Simulation summary

Crystal	Case	Method	Remark	Result
polar orthorhombic (Pca21) ZrO2 with Ca on 6.25% of the cation sites and W on 6.25% of the cation sites	fully relaxed, one Zr28Ca2W2O64 special quasirandom structure (SQS), single-domain, x_1 along the long axis and x_3 along P, with P referenced to fluorite	r2SCAN+rVV10	not checked against measurements	elastic constant C11 334 GPa; elastic constant C22 362 GPa; elastic constant C33 352 GPa; elastic constant C23 118 GPa; elastic constant C13 99 GPa; elastic constant C12 128 GPa
wurtzite AlN with Mg on 16.7% of the cation sites and Hf on 16.7% of the cation sites	(0001) film at -2% biaxial strain, one quasi-random Al32Mg8Hf8N48 cell, single domain	DFT-LDA	not checked against measurements	elastic constant C11 324 GPa; elastic constant C12 158 GPa; elastic constant C13 128 GPa; elastic constant C33 272 GPa; elastic constant C44 82 GPa
polar orthorhombic HfO2 (space group 29) with cation-site Al at 6.25% and compensating O vacancies on 1.56% of the O sublattice	(001) film with εxx = εyy = 0% in the film plane, one quasirandom Hf30Al2O63 supercell, monodomain, index 1 for the long axis, index 3 for the polarization direction relative to fluorite	DFT (r2SCAN)	not checked against measurements	elastic constant C11 323 GPa; elastic constant C22 396 GPa; elastic constant C33 409 GPa; elastic constant C23 133 GPa; elastic constant C13 95 GPa; elastic constant C12 123 GPa
wurtzite-structure AlN with 50% of its cation sites occupied by Er	fully relaxed, single Al24Er24N48 SQS, single domain	DFT (PBEsol)	not checked against measurements	elastic constant C11 209 GPa; elastic constant C12 129 GPa; elastic constant C13 118 GPa; elastic constant C33 160 GPa; elastic constant C44 77 GPa
B and La co-doped wurtzite AlN (12.5% and 12.5% of cation sites, respectively)	fully relaxed, single Al36B6La6N48 SQS, single domain	DFT (PBEsol)	not checked against measurements	elastic constant C11 202 GPa; elastic constant C12 88 GPa; elastic constant C13 105 GPa; elastic constant C33 267 GPa; elastic constant C44 72 GPa
Mg and Ti co-doped wurtzite GaN (8.33% and 8.33% of cation sites, respectively)	single-domain (0001) epitaxial film, -2% biaxial strain, alloy modeled by one Ga40Mg4Ti4N48 SQS	DFT (PBEsol)	not checked against measurements	elastic constant C11 340 GPa; elastic constant C12 154 GPa; elastic constant C13 109 GPa; elastic constant C33 364 GPa; elastic constant C44 76 GPa
Si/C co-substituted wurtzite AlN (4.17% of cation sites Si, 4.17% of anion sites C)	fully relaxed, single Al46Si2C2N46 SQS, single domain	DFT (PBEsol)	not checked against measurements	elastic constant C11 379 GPa; elastic constant C12 135 GPa; elastic constant C13 106 GPa; elastic constant C33 354 GPa; elastic constant C44 112 GPa
Ti/C co-substituted wurtzite AlN (2.08% of cation sites Ti, 2.08% of anion sites C)	fully relaxed, single Al47TiCN47 SQS, single domain	r2SCAN+rVV10	not checked against measurements	elastic constant C11 403 GPa; elastic constant C12 142 GPa; elastic constant C13 109 GPa; elastic constant C33 373 GPa; elastic constant C44 121 GPa
w-Zn0.67Mg0.33O with 8.33% Se on the anion sublattice	fully relaxed, single Zn32Mg16O44Se4 SQS, single domain	r2SCAN+rVV10	not checked against measurements	elastic constant C11 191 GPa; elastic constant C12 110 GPa; elastic constant C13 98 GPa; elastic constant C33 190 GPa; elastic constant C44 40 GPa
wurtzite-structure AlN with 45.8% of its cation sites occupied by Sc	fully relaxed, single Al26Sc22N48 SQS, single domain	hybrid DFT (HSE06)	-	elastic constant C11 296 GPa; elastic constant C12 155 GPa; elastic constant C13 140 GPa; elastic constant C33 141 GPa; elastic constant C44 109 GPa
polar orthorhombic (Pca21) Hf0.5Zr0.5O2 with Zn on 3.12% of the cation sites and compensating vacancies on 1.56% of the O sites	(001) film at -2% biaxial strain, one quasi-random Zr16Hf15ZnO63 cell, single domain, axis 1 the long one and 3 along the polarization as counted from fluorite	DFT (PBEsol)	not checked against measurements	elastic constant C11 417 GPa; elastic constant C22 375 GPa; elastic constant C33 398 GPa; elastic constant C23 146 GPa; elastic constant C13 136 GPa; elastic constant C12 186 GPa
polar o-ZrO2 with 6.25% of the cations replaced by Ce	(001) film with εxx = εyy = -1% in the film plane, one quasirandom Zr30Ce2O64 supercell, monodomain, index 1 for the long axis, index 3 for the polarization direction relative to fluorite	DFT (r2SCAN)	not checked against measurements	elastic constant C11 384 GPa; elastic constant C22 387 GPa; elastic constant C33 390 GPa; elastic constant C23 138 GPa; elastic constant C13 120 GPa; elastic constant C12 162 GPa
Pca2₁ Hf0.5Zr0.5O2	fully relaxed, one Hf16Zr16O64 special quasirandom structure (SQS), single-domain, x_1 along the long axis and x_3 along P, with P referenced to fluorite	DFT (PBEsol)	not checked against measurements	elastic constant C11 382 GPa; elastic constant C22 388 GPa; elastic constant C33 377 GPa; elastic constant C23 129 GPa; elastic constant C13 116 GPa; elastic constant C12 151 GPa
Ca and Zr co-doped wurtzite AlN (8.33% and 8.33% of cation sites, respectively)	single-domain (0001) epitaxial film, 0% biaxial strain, alloy modeled by one Al40Ca4Zr4N48 SQS	DFT (r2SCAN)	not checked against measurements	elastic constant C11 326 GPa; elastic constant C12 136 GPa; elastic constant C13 115 GPa; elastic constant C33 288 GPa; elastic constant C44 100 GPa
polar orthorhombic ZrO2 (space group 29) with cation-site Ca at 3.12% and compensating O vacancies on 1.56% of the O sublattice	(111) film with εxx = εyy = +3% in the film plane, one quasirandom Zr31CaO63 supercell, monodomain, index 1 for the long axis, index 3 for the polarization direction relative to fluorite	DFT-LDA	not checked against measurements	elastic constant C11 290 GPa; elastic constant C22 370 GPa; elastic constant C33 374 GPa; elastic constant C23 120 GPa; elastic constant C13 90 GPa; elastic constant C12 112 GPa
Pca2₁ ZrO2 with 12.5% Ga on cation sites and 6.25% F on anion sites	fully relaxed, one Zr28Ga4O60F4 special quasirandom structure (SQS), single-domain, x_1 along the long axis and x_3 along P, with P referenced to fluorite	DFT-LDA	not checked against measurements	elastic constant C11 328 GPa; elastic constant C22 356 GPa; elastic constant C33 373 GPa; elastic constant C23 130 GPa; elastic constant C13 106 GPa; elastic constant C12 128 GPa
Be/O co-substituted wurtzite AlN (4.17% of cation sites Be, 4.17% of anion sites O)	fully relaxed, single Al46Be2N46O2 SQS, single domain	DFT (r2SCAN)	not checked against measurements	elastic constant C11 392 GPa; elastic constant C12 131 GPa; elastic constant C13 103 GPa; elastic constant C33 379 GPa; elastic constant C44 121 GPa
polar orthorhombic (space group No. 29) Hf0.5Zr0.5O2 co-substituted with La (3.12% of cation sites) and Ga (3.12% of cation sites) plus compensating O-site vacancies (1.56% of O sites)	fully relaxed, one Hf15Zr15LaGaO63 special quasirandom structure (SQS), single-domain, x_1 along the long axis and x_3 along P, with P referenced to fluorite	DFT (r2SCAN)	not checked against measurements	elastic constant C11 348 GPa; elastic constant C22 357 GPa; elastic constant C33 358 GPa; elastic constant C23 114 GPa; elastic constant C13 99 GPa; elastic constant C12 130 GPa
Zn and Zr co-doped wurtzite GaN (16.7% and 16.7% of cation sites, respectively)	single-domain (0001) epitaxial film, +2% biaxial strain, alloy modeled by one Ga32Zn8Zr8N48 SQS	DFT-LDA	not checked against measurements	elastic constant C11 276 GPa; elastic constant C12 122 GPa; elastic constant C13 111 GPa; elastic constant C33 234 GPa; elastic constant C44 81 GPa
polar orthorhombic Hf0.5Zr0.5O2 (space group 29) with cation-site Mg at 3.12% and compensating O vacancies on 1.56% of the O sublattice	(111) film with εxx = εyy = -3% in the film plane, one quasirandom Zr16Hf15MgO63 supercell, monodomain, index 1 for the long axis, index 3 for the polarization direction relative to fluorite	r2SCAN+rVV10	not checked against measurements	elastic constant C11 438 GPa; elastic constant C22 415 GPa; elastic constant C33 392 GPa; elastic constant C23 141 GPa; elastic constant C13 147 GPa; elastic constant C12 187 GPa
wurtzite-structure AlN with 16.7% of its cation sites occupied by Y	single-domain (0001) epitaxial film, +2% biaxial strain, alloy modeled by one Al40Y8N48 SQS	DFT (r2SCAN)	not checked against measurements	elastic constant C11 293 GPa; elastic constant C12 116 GPa; elastic constant C13 109 GPa; elastic constant C33 258 GPa; elastic constant C44 106 GPa
wurtzite GaN with Gd on 8.33% of the cation sites	(0001) film at -3% biaxial strain, one quasi-random Ga44Gd4N48 cell, single domain	DFT-LDA	not checked against measurements	elastic constant C11 356 GPa; elastic constant C12 173 GPa; elastic constant C13 129 GPa; elastic constant C33 397 GPa; elastic constant C44 74 GPa
polar orthorhombic HfO2 (space group 29) with cation-site In at 6.25% and compensating O vacancies on 1.56% of the O sublattice	(001) film with εxx = εyy = 0% in the film plane, one quasirandom Hf30In2O63 supercell, monodomain, index 1 for the long axis, index 3 for the polarization direction relative to fluorite	DFT (PBEsol)	not checked against measurements	elastic constant C11 373 GPa; elastic constant C22 385 GPa; elastic constant C33 387 GPa; elastic constant C23 132 GPa; elastic constant C13 119 GPa; elastic constant C12 150 GPa
polar orthorhombic (Pca21) Hf0.5Zr0.5O2 with In on 6.25% of the cation sites and Ta on 6.25% of the cation sites	stress-free, one quasi-random Hf14Zr14In2Ta2O64 cell, single domain, axis 1 the long one and 3 along the polarization as counted from fluorite	hybrid DFT (HSE06)	not checked against measurements	elastic constant C11 334 GPa; elastic constant C22 404 GPa; elastic constant C33 395 GPa; elastic constant C23 131 GPa; elastic constant C13 93 GPa; elastic constant C12 130 GPa
polar orthorhombic (Pca21) ZrO2 with Sr on 3.12% of the cation sites and Mo on 3.12% of the cation sites	fully relaxed, one Zr30SrMoO64 special quasirandom structure (SQS), single-domain, x_1 along the long axis and x_3 along P, with P referenced to fluorite	DFT-LDA	not checked against measurements	elastic constant C11 368 GPa; elastic constant C22 375 GPa; elastic constant C33 349 GPa; elastic constant C23 129 GPa; elastic constant C13 117 GPa; elastic constant C12 152 GPa
Ca and Nb co-doped wurtzite GaN (4.17% and 2.08% of cation sites, respectively)	fully relaxed, single Ga45Ca2NbN48 SQS, single domain	DFT-LDA	not checked against measurements	elastic constant C11 336 GPa; elastic constant C12 136 GPa; elastic constant C13 107 GPa; elastic constant C33 359 GPa; elastic constant C44 87 GPa
wurtzite-structure Ga0.75Sc0.25N with 8.33% of its cation sites occupied by Lu	fully relaxed, single Ga32Sc12Lu4N48 SQS, single domain	DFT-LDA	not checked against measurements	elastic constant C11 281 GPa; elastic constant C12 148 GPa; elastic constant C13 127 GPa; elastic constant C33 224 GPa; elastic constant C44 75 GPa
polar orthorhombic ZrO2 (space group 29) with cation-site Y at 12.5% and compensating O vacancies on 3.12% of the O sublattice	fully relaxed, one Zr28Y4O62 special quasirandom structure (SQS), single-domain, x_1 along the long axis and x_3 along P, with P referenced to fluorite	DFT (PBEsol)	not checked against measurements; a more distorted form of the stress-free polar phase is lower	elastic constant C11 329 GPa; elastic constant C22 351 GPa; elastic constant C33 363 GPa; elastic constant C23 130 GPa; elastic constant C13 117 GPa; elastic constant C12 140 GPa
polar orthorhombic (Pca21) ZrO2 with Ga on 3.12% of the cation sites and Nb on 3.12% of the cation sites	fully relaxed, one Zr30GaNbO64 special quasirandom structure (SQS), single-domain, x_1 along the long axis and x_3 along P, with P referenced to fluorite	DFT (r2SCAN)	not checked against measurements	elastic constant C11 319 GPa; elastic constant C22 376 GPa; elastic constant C33 379 GPa; elastic constant C23 123 GPa; elastic constant C13 91 GPa; elastic constant C12 118 GPa
polar orthorhombic (Pca21) Hf0.5Zr0.5O2 with Ca on 3.12% of the cation sites and compensating vacancies on 1.56% of the O sites	(001) film at +1% biaxial strain, one quasi-random Zr16Hf15CaO63 cell, single domain, axis 1 the long one and 3 along the polarization as counted from fluorite	DFT (r2SCAN)	not checked against measurements	elastic constant C11 301 GPa; elastic constant C22 375 GPa; elastic constant C33 370 GPa; elastic constant C23 118 GPa; elastic constant C13 89 GPa; elastic constant C12 107 GPa
polar orthorhombic HfO2 (space group 29) with cation-site Ba at 3.12% and compensating O vacancies on 1.56% of the O sublattice	(111) film with εxx = εyy = -3% in the film plane, one quasirandom Hf31BaO63 supercell, monodomain, index 1 for the long axis, index 3 for the polarization direction relative to fluorite	DFT (r2SCAN)	not checked against measurements	elastic constant C11 435 GPa; elastic constant C22 395 GPa; elastic constant C33 383 GPa; elastic constant C23 131 GPa; elastic constant C13 137 GPa; elastic constant C12 174 GPa
polar orthorhombic (Pca21) HfO2 with Lu on 12.5% of the cation sites and Nb on 12.5% of the cation sites	fully relaxed, one Hf24Lu4Nb4O64 special quasirandom structure (SQS), single-domain, x_1 along the long axis and x_3 along P, with P referenced to fluorite	hybrid DFT (HSE06)	not checked against measurements	elastic constant C11 314 GPa; elastic constant C22 392 GPa; elastic constant C33 387 GPa; elastic constant C23 122 GPa; elastic constant C13 85 GPa; elastic constant C12 115 GPa